Computed values

When trigonal CuSbTe2 (P3m1) is calculated with LDA, the density of states within about 0.2 eV of the Fermi energy is 0.475 states/eV per atom and the ⟨v_F⟩ is 4.274 10⁵ m/s. We ran SevenNet-l3i5 (machine-learned potential) on trigonal ordered Ge0.875Sn0.125 (P3m1) and found that its lowest optical phonon frequency at Γ (imaginary shown as negative) is 38.72 cm-1. When orthorhombic ordered Ge0.5Sn0.5O2 (Cmmm) (under uniaxial strain of +1.5% in the [010] direction) is calculated with PBEsol, the lowest optical phonon frequency at Γ (imaginary shown as negative) is 118.7 cm-1. We ran PBE on rhombohedral PbHgS2 (R3m) and found that its calculated minimum direct band gap is 0.906 eV. When BaCaYBiO6 (F-43m) is calculated with LDA (remark: doubtful), the reciprocal of the direction-averaged inverse hole effective mass is 1.299 m_e. We ran PBEsol on tetragonal Y2Ga3N5 (I4/mmm) and found that its lowest optical phonon frequency at Γ (imaginary shown as negative) is -291.8 cm-1. When SnPtTe4 (P2/m) is calculated with PBEsol, the density of states within about 0.2 eV of the Fermi energy is 0.379 states/eV per atom. We ran PET-OMat-S (machine-learned potential) on cubic CoSi (F-43m) and found that its heat of formation is 0.37 eV/atom. When CoSi (P213) is measured, the formation enthalpy is -100.4 kJ/mol (298 K). We ran LDA on hexagonal ZrN (P63/mmc) (under uniaxial strain of +0.75% in the [11-20] direction) and found that its a-axis lattice constant is 3.149 Å, its unit cell dimension c is 5.406 Å, its calculated density is 7.494 g/cm^3, its nearest-neighbor distance averaged over all atoms is 2.261 Å, its d_min(Zr–first shell) is 2.261 Å and its maximum first-shell bond length around zirconium is 2.273 Å. Experimentally, unstrained ZrN (fcc, Fm-3m) has a density of 7.32 g/cm³. We ran LDA on orthorhombic ordered Mg0.5Cd0.5F2 (Cmmm) (ε_biax = +3% in the (010) plane) and found that its V/N is 13.3 Å3/atom. When trigonal WMoCSi (P3m1) is calculated with PBE, the compression modulus is 271 GPa. When orthorhombic ordered Ni2Ge0.5Si0.5 (Pmn21) is calculated with PBE, the density of states within about 0.4 eV of the Fermi energy is 0.435 states/eV per atom. When cubic ordered Mg0.75Zn0.25O (Pm-3m) is calculated with HSE06@PBE, the calculated energy band gap is 4.21 eV. We ran PBE on trigonal ZrSi7C4Ge4 (P3m1) (remark: doubtful: it includes the strain energy of another functional's geometry) and found that its heat of formation is 0.25 eV/atom. We ran optB88-vdW on In2O3 (Pnma) (remark: doubtful: it includes the strain energy of another functional's geometry) and found that its ΔE (vs. Ia-3 phase) is 208.3 meV/atom. We ran WC on tetragonal InNaO (P4/mmm) and found that its density of states within about 0.4 eV of the Fermi energy is 0.226 states/eV per atom.